First-principles data

Within r²SCAN+rVV10 with HSE06 band edges, P on Si's site in stannite Cu2ZnSiTe4 (I-42m) (in the growth that favours it most) is found to have a ΔHf (EF = E_VBM + Eg/2) of 1.77 eV.
A Cl atom occupying an O lattice site (Cl_O) in X1 phase Y2SiO5 (Wyckoff site 4e at 0.11, 0.12, 0.94, growth conditions giving the lowest defect formation energy) was studied in r²SCAN with HSE06 band edges (remark: further charges may be stable), where its ΔHf (EF = E_VBM + Eg/2) equals 1.33 eV.
Within r²SCAN with HSE06 band edges, a Li atom occupying a Zn lattice site (Li_Zn) in rhombohedral ordered ZnSe0.75S0.25 (R3m) (3a position (0, 0, 0.74), optimal growth conditions for forming this defect) is found to have a ΔHf (EF = E_VBM + Eg/2) of -0.27 eV.
Within r²SCAN+rVV10 with HSE06 band edges, a vacant S site (Va_S) in β-KBiS2 (under the most favorable growth conditions for the defect) (remark: further charges may be stable) is found to have a ΔHf (EF = E_VBM + Eg/2) of 0.66 eV.